HSE06-D3(BJ)//r2SCAN+rVV10 run on α-cristobalite SiO2(101) with 4.9 single silanols per nm², reaction O-Al(NMe2)2* + NH3 → O-Al(NH2)(NMe2)* + HNMe2 (co-reactant's ligand exchange; following O-H* + Al(NMe2)3 → O-Al(NMe2)2* + HNMe2; the grafted Al is bonded to one O and one OH of the surface), 1.63 nm² cell finished: calculated gap of the thin slab with its surface states (before the step) = 5.01 eV, highest occupied level of the slab (before the step, relative to vacuum) = -6.07 eV, lowest unoccupied level of the slab (before the step, relative to vacuum) = -1.06 eV, calculated gap of the thin slab with its surface states (after the step, with any gaseous product gone) = 4.83 eV, highest occupied level of the slab (after the step, with any gaseous product gone, relative to vacuum) = -6.01 eV, lowest unoccupied level of the slab (after the step, with any gaseous product gone, relative to vacuum) = -1.18 eV
r2SCAN on HSE06 geometries run on monoclinic hafnium(IV) oxide, Os-on-Hf substitution (Os(Hf)), charge +2, spin 1, about C1 symmetry, nucleus: Hf with 7 O at 2.02 to 2.23 Å, 3.44 Å from the atom with the most spin finished: net spin on the atom (in its Voronoi cell) = 0.004 electrons